{"compound": "silicon vacancy near the interface of ZrO2/SiO2 on the (001) surface of Si", "system": "interface 1 (upper (001) face of Si, against SiO2), 1.7 Å into the Si, site coordinated by 4 Si, E_F at VBM of Si, Si reference", "method": "hybrid DFT (HSE06)", "remark": "one site in one model; a nearby site is lower; a lower state of another sort isn't counted; includes a wider rearrangement of the stack; not converged with the cell's size; not checked against measurements", "defect formation energy in charge state -2 [eV]": 5.34}
{"compound": "Ir(C2H4)2Cp adsorbed on Ir(211) precovered with 7.7 CO per nm²", "system": "periodic surface cell of 1.82 square nanometres", "method": "optB88-vdW//rev-vdW-DF2", "remark": "the same calculation in rev-vdW-DF2 missed its lab check on clean surfaces", "formation energy (against Ir(C2H4)2Cp(g)) [eV]": -1.74}
{"compound": "Al(CH3)2 adsorbed on Al-terminated Al3Ti(110) precovered with 15.0 F per nm²", "system": "1.4 nm² cell", "method": "r2SCAN+rVV10//rev-vdW-DF2", "remark": "the same calculation in rev-vdW-DF2 missed its lab check on clean surfaces; the surface itself rearranges; the layer has a lower arrangement that the search missed; may include a further rebuilding of the surface", "formation energy E_f with respect to solid aluminum and gaseous CH4 and H2 [eV]": -0.08}
{"compound": "Ti on Hf's site near the interface of monoclinic HfO2(001) on amorphous SiO2", "system": "0.8 Å into the monoclinic HfO2 from interface 2, at a site bonded to 7 O, Fermi level at the VBM of monoclinic HfO2, against hcp Ti and hcp Hf", "method": "DFT (r2SCAN)", "remark": "one site in one model; a lower electronic state wasn't relaxed; not checked against measurements", "defect formation energy in charge state -2 [eV]": 10.94}
{"compound": "O interstitial in amorphous In-Zn-O (In:Zn = 1:5)", "system": "site adopting a peroxide structure at charge 0, where one O sits 2.16 and 2.21 Å from two In and the other 1.97 and 2.00 Å from two Zn, electron chemical potential at the CBM, energies relative to ½O2", "method": "HSE06 (relaxed in HSE06)", "remark": "a learned potential made the glass; not checked against measurements, and a related check on crystals missed; one site in one model; includes a lasting rearrangement of the glass; a lower form of another sort isn't counted", "formation energy in charge state -1 [eV]": 0.01}
{"compound": "CHOH adsorbed on CH3-precovered Ru(0001) with 5.9 CH3 per nm²", "system": "periodic surface cell of 1.02 square nanometres", "method": "rev-vdW-DF2", "remark": "this method missed its lab check on clean surfaces; an adsorbed state may be short-lived", "formation energy E_f with respect to gaseous CH4, H2O and H2 [eV]": 1.49, "shift in adsorption energy vs. the clean surface (positive if weaker) [eV]": 0.34}
{"compound": "CH3CH(CH3)NCH adsorbed on Al-terminated NiAl(100)", "method": "r2SCAN+rVV10//rev-vdW-DF2", "remark": "the same calculation in rev-vdW-DF2 missed its lab check", "formation energy E_f with respect to gaseous CH4, NH3 and H2 [eV]": 2.01}
{"compound": "Ni(CH3C(O)CHC(CH2)O)(acac) adsorbed on Al-terminated Ni2Al3(10-11)", "system": "acac: acetylacetonate", "method": "RPBE//rev-vdW-DF2", "remark": "the same calculation in rev-vdW-DF2 missed its lab check", "formation energy relative to Ni(s), CH4(g), H2O(g) and H2(g) [eV]": 9.91}
{"compound": "interstitial Cl in amorphous Ga-Zn oxide (Ga:Zn = 1:1)", "system": "at a site where it rests at charge -1 as a chloride ion, with Cl bonded to Zn at 2.34 Å, Zn at 2.34 Å, Fermi level at the conduction band minimum, against ½Cl2", "method": "DD-PBE0", "remark": "a learned potential made the glass; not checked against measurements; one site in one model", "formation energy in charge state -1 [eV]": -1.74}
{"compound": "SiH2F adsorbed on Si-terminated ZrSi2(021) (axes c < a < b)", "method": "optB88-vdW//rev-vdW-DF2", "remark": "the same calculation in rev-vdW-DF2 missed its lab check", "formation energy E_f with respect to gaseous HF, SiH4 and H2 [eV]": -2.20}
{"compound": "atomic Si adsorbed on Si-terminated IrSi(011) (axes b < a < c) precovered with 7.6 Si per nm²", "system": "1.57 nm² cell", "method": "r2SCAN+rVV10//rev-vdW-DF2", "remark": "the same calculation in rev-vdW-DF2 missed its lab check on clean surfaces", "formation energy relative to SiH4(g) and H2(g) [eV]": -0.51, "shift in adsorption energy vs. the clean surface (positive if weaker) [eV]": 0.16}
{"compound": "missing oxygen atom near the interface of o-HfO2(100) on a-Al2O3", "system": "1.9 Å into the amorphous Al2O3 from interface 2, at a site bonded to 3 Al, Fermi level at the VBM of orthorhombic HfO2, against O2 molecules", "method": "DFT (r2SCAN)", "remark": "one site in one model; a lower structure may be missing; not checked against measurements", "defect formation energy in charge state +2 [eV]": 0.73}
{"compound": "O interstitial in amorphous Ga-Zn-O (Ga:Zn = 1:2)", "system": "where the defect of charge 0 is a peroxide species, first O coordinated to Ga at 1.86 Å and Zn at 2.09 Å, second to Zn at 1.91 and 2.12 Å, E_F at the bottom of the conduction band, with respect to 1/2 O2", "method": "HISS", "remark": "a learned potential made the glass; not checked against measurements, and a related check on crystals missed; one site in one model", "formation energy in charge state 0 [eV]": 1.19, "formation energy in charge state -2 [eV]": -2.21}
{"compound": "interstitial H near Si3N4 on polar Al0.25Ga0.75N faces", "system": "0.1 Å into the amorphous Si3N4 from interface 2, the N face, (000-1), of Al0.25Ga0.75N against Si3N4, bonded to 1 N at charge +1, bonded to 1 Si at charge -1, Fermi level at the VBM of Al0.25Ga0.75N, against H2 molecules", "method": "HISS", "remark": "one site in one model; the H stays a proton, with its electrons on the stack's own atoms; not checked against measurements", "defect formation energy in charge state 0 [eV]": 1.54}
{"compound": "an O vacancy near the interface of amorphous Al2O3 on bixbyite In2O3(001)", "system": "1.1 Å into the amorphous Al2O3 from interface 2, at a site bonded to 3 Al + 1 In, Fermi level at the VBM of bixbyite In2O3, against O2 molecules", "method": "hybrid DFT (HSE06)", "remark": "one site in one model; not checked against measurements", "defect formation energy in charge state 0 [eV]": 5.29}
{"compound": "a Mo vacancy near the interface of amorphous HfO2 on monolayer MoS2", "system": "3.0 Å into the monolayer MoS2 from interface 1, at a site bonded to 6 S, Fermi level at the VBM of monolayer MoS2, against bcc Mo", "method": "r2SCAN+rVV10", "remark": "one site in one model; the carrier is trapped on other atoms nearby; not checked against measurements", "defect formation energy in charge state -1 [eV]": 8.18}
{"compound": "SiH2Cl adsorbed on Ru/Si-terminated CsCl-type RuSi(110) precovered with 3.1 PF3 per nm²", "system": "periodic surface cell of 0.97 square nanometres", "method": "rev-vdW-DF2", "remark": "this method missed its lab check on clean surfaces", "formation energy E_f with respect to gaseous SiH4, HCl and H2 [eV]": -2.03, "shift in adsorption energy vs. the clean surface (positive if weaker) [eV]": 0.20}
{"compound": "OH on Mo(110) in the presence of preadsorbed EtCp (2.3 ligands/nm²)", "system": "periodic surface cell of 1.75 square nanometres", "method": "r2SCAN+rVV10//rev-vdW-DF2", "remark": "the same calculation in rev-vdW-DF2 missed its lab check on clean surfaces", "formation energy relative to H2O(g) and H2(g) [eV]": -1.32}
{"compound": "adsorbed SiH2I on the Si-terminated tetragonal-phase WSi2(112) slab with a preadsorbed CH3 coverage of 4.8 nm⁻²", "system": "periodic surface cell of 1.24 square nanometres", "method": "r2SCAN+rVV10//rev-vdW-DF2", "remark": "the same calculation in rev-vdW-DF2 missed its lab check on clean surfaces; the surface itself rearranges", "formation energy E_f with respect to gaseous SiH4, HI and H2 [eV]": -1.24}
{"compound": "N on O's site near the interface of amorphous HfO2 on amorphous InGa3Zn2O8", "system": "1.5 Å into the amorphous InGa3Zn2O8 from interface 1, at a site bonded to 2 Ga + 1 Hf, Fermi level at the VBM of amorphous InGa3Zn2O8, against N2 molecules and O2 molecules", "method": "DFT (r2SCAN)", "remark": "one site in one model; includes a wider rearrangement of the stack; not converged with the cell's size; not checked against measurements", "defect formation energy in charge state +1 [eV]": 2.42}
{"compound": "interstitial O in amorphous In-Ga-Zn oxide (In:Ga:Zn = 2:3:1)", "system": "at a site where it rests at charge 0 as a peroxide ion, with O bonded to Ga at 1.97 Å, In at 2.33 Å, In at 2.57 Å, and O bonded to In at 2.28 Å, In at 2.43 Å, Fermi level at the conduction band minimum, against ½O2", "method": "DFT (r2SCAN)", "remark": "a learned potential made the glass; not checked against measurements, and a related check on crystals missed; a single hole may be bound too weakly; one site in one model", "formation energy in charge state -1 [eV]": -0.21}
{"compound": "substitutional nitrogen (N_O) near the interface in an amorphous Al2O3-on-InGa3Zn2O8 stack, both layers amorphous", "system": "0.2 Å into the amorphous InGa3Zn2O8 from interface 1, at a site bonded to 1 Al + 1 Ga + 1 Zn, Fermi level at the VBM of amorphous InGa3Zn2O8, against N2 molecules and O2 molecules", "method": "DFT (r2SCAN)", "remark": "one site in one model; not converged with the cell's size; not checked against measurements", "defect formation energy in charge state +1 [eV]": 3.71}
{"compound": "H interstitial in amorphous In-Sn-O (In:Sn = 9:1)", "system": "mean across sites, E_F at CBM, reservoir ½H2", "method": "HISS", "remark": "a learned potential made the glass; not checked against measurements; some of its traps are shallow in r2SCAN, and may ionise in a larger cell", "formation energy in charge state -1 [eV]": 1.01}
{"compound": "O vacancy near the Al2O3/As-terminated GaAs(001) interface", "system": "4.7 Å into the amorphous Al2O3 from interface 1, the upper As-terminated (001) face of GaAs against Al2O3, at a site bonded to 2 Al, Fermi level at the VBM of GaAs, against O2 molecules", "method": "HISS", "remark": "one site in one model; not checked against measurements", "defect formation energy in charge state +1 [eV]": 6.45, "defect formation energy in charge state 0 [eV]": 5.67}